Computed values

Formula  Space group  System  Functional  Result
LaMgGaO$_4$  Pnma  -  HSE06, on the structure from r2SCAN  electronic permittivity in HSE06 3.34
CoTaTe$_5$  Cmcm  -  r2SCAN+rVV10  plasma frequency along a 4.01 eV; plasma frequency along b 2.09 eV; plasma frequency along c 1.98 eV; highest plasma frequency of any direction 4.01 eV
CoAl$_3$O$_6$  R3  -  HSE06  lattice thermal conductivity in its best direction at 300 K by the Boltzmann equation in HSE06 38.12 W/(m K)
Mg$_3$ZnTe$_4$  P$\bar{4}$3m  -  r2SCAN+rVV10  net magnetic moment 0.00 μB per atom
Pr$_2$BiO$_2$  I4/mmm  -  r2SCAN  formation energy -2.78 eV per atom
MgGa$_2$SnAs$_4$  I$\bar{4}$2m  -  r2SCAN+rVV10  net magnetic moment 0.00 μB per atom
orthorhombic perovskite BiInO$_3$  Pna2$_1$  gap: own, wavelength: 589, thickness: 500  r2SCAN with independent particles and r2SCANh's gap, at long wavelengths  long-wave refractive index by independent particles 2.259; long-wave birefringence by independent particles 0.065
PdIn  Pm-3m  (110) surface  r2SCAN  work function 4.55 eV